* bare (110) surface of GaP, etch step *GaCl + Cl2(g) → *GaCl-Cl + Cl (on 1 P), where Cl is shared with Ga (Cl2 splitting its Cl-Cl bond; once the site has reacted with 1 Cl2), simulation cell of 1.25 nm²: RPBE//r²SCAN+rVV10 (remark: not checked against measurements; a barrierless path may exist; a higher saddle may lie on the way; a lower path may exist; the molecule first splits at other atoms; the saddle covers only a later part of the step; the saddle covers only part of the step) ΔE‡_rev 0.15 eV